DFT results

When the Si(NHSiH3)2(NH2)-NH2 cluster model of silicon nitride at the third transition state of H3PO4-mediated Si–N bond hydrolysis in water (3 further explicit waters, etchant at 1 mol/L, associative path; at this point: Si-O forms) is calculated with B3LYP-D4/C-PCM, the Si-N distance (bond to the leaving group) is 1.938 Å, the magnitude of the imaginary frequency is 93 cm-1, the Si-O distance (forming bond) is 2.433 Å and the angle between the forming bond and the bond to the leaving group is 74 degrees.

We ran B3LYP-D4/C-PCM on the second transition state in the aqueous cleavage of the Si-N bond of Si(NHSiH3)2(OH)-NHSiH3 (a cluster model of silicon nitride) by HF with H3PO4 (3 further explicit waters, etchant at 1 mol/L, its parts already together, associative path; at this point: H transfer) and found that its Si-N distance (bond to the leaving group) is 1.805 Å and its magnitude of the imaginary frequency is 750 cm-1.

We ran B3LYP-D4/C-PCM on the first transition state in the aqueous cleavage of the Si-N bond of Si(OSiH3)(NH2)2-NHSiH3 (a cluster model of silicon oxynitride) by F⁻ (3 further explicit waters, etchant at 1 mol/L, associative path; at this point: Si-F forms) and found that its Si-N distance (bond to the leaving group) is 1.723 Å, its magnitude of the imaginary frequency is 111 cm-1, its Si-F distance (forming bond) is 2.457 Å and its angle between the forming bond and the bond to the leaving group is 80 degrees.

When the second transition state in the aqueous cleavage of the Si-N bond of Si(OH)3-NH2 (a cluster model of silicon nitride) by OH⁻ (no further explicit waters, etchant at 1 mol/L, associative path; at this point: Si-N breaks) is calculated with B3LYP-D4/C-PCM, the Si-N distance (bond to the leaving group) is 2.398 Å and the magnitude of the imaginary frequency is 177 cm-1.

When the first-formed intermediate en route to Si-N bond rupture when HCl attacks SiF3-N(SiH3)2 (a cluster representing silicon nitride) in water (3 further explicit waters, etchant at 1 mol/L, its parts already together, associative path; at this point: adduct) is calculated with B3LYP-D4/C-PCM, the Si-N distance (bond to the leaving group) is 1.729 Å, the Si-O distance (new bond) is 1.753 Å and the angle between the new bond and the bond to the leaving group is 122 degrees.

We ran B3LYP-D4/C-PCM on the second intermediate in the aqueous cleavage of the Si-N bond of Si(NH2)3-NHSi(CH3)3 (a cluster model of SiCN) by acid hydrolysis with H3O⁺ (3 further explicit waters, etchant at 1 mol/L, associative path; at this point: adduct) and found that its Si-N distance (bond to the leaving group) is 1.735 Å, its Si-O distance (new bond) is 1.803 Å and its angle between the new bond and the bond to the leaving group is 95 degrees.

When the first transition state in the aqueous cleavage of the Si-N bond of Si(NH2)3-N(CH3)SiH3 (a cluster model of SiCN) by acid hydrolysis with H3O⁺ (3 further explicit waters, etchant at 1 mol/L, associative path; at this point: Si-O forms) is calculated with B3LYP-D4/C-PCM, the Si-N distance (bond to the leaving group) is 1.716 Å, the magnitude of the imaginary frequency is 89 cm-1, the Si-O distance (forming bond) is 2.385 Å and the angle between the forming bond and the bond to the leaving group is 87 degrees.

When the intermediate in the aqueous cleavage of the Si-N bond of Si(OH)3-NH2 (a cluster model of silicon nitride) by H2PO4⁻ (3 further explicit waters, etchant at 1 mol/L, associative path; at this point: adduct) is calculated with B3LYP-D4/C-PCM, the Si-N distance (bond to the leaving group) is 1.977 Å.

When the third intermediate in the aqueous cleavage of the Si-N bond of Si(NH2)2F-NHSiH3 (a cluster model of silicon nitride) by HF2⁻ (1 further explicit water, etchant at 1 mol/L, associative path; at this point: adduct) is calculated with B3LYP-D4/C-PCM, the Si-N distance (bond to the leaving group) is 1.805 Å.

We ran B3LYP-D4/C-PCM on the third intermediate in the aqueous cleavage of the Si-N bond of SiF3-N(SiH3)2 (a cluster model of silicon nitride) by NH2O⁻ (3 further explicit waters, etchant at 1 mol/L, associative path; at this point: adduct) and found that its Si-N distance (bond to the leaving group) is 1.754 Å, its Si-O distance (new bond) is 1.664 Å and its angle between the new bond and the bond to the leaving group is 123 degrees.

We ran B3LYP-D4/C-PCM on the eighth intermediate in the aqueous cleavage of the Si-N bond of Si(NH2)2F-NHSiH3 (a cluster model of silicon nitride) by water (helped by H2SO4) (3 further explicit waters, etchant at 1 mol/L, its parts already together, associative path; at this point: adduct) and found that its Si-N distance (bond to the leaving group) is 1.955 Å.

We ran B3LYP-D4/C-PCM on the second transition state in the aqueous cleavage of the Si-N bond of Si(NH2)2F-NHSiH3 (a cluster model of silicon nitride) by OH⁻ with N(CH3)4⁺ (3 further explicit waters, etchant at 1 mol/L, its parts already together, associative path; at this point: H transfer) and found that its Si-N distance (bond to the leaving group) is 1.972 Å and its magnitude of the imaginary frequency is 1018 cm-1.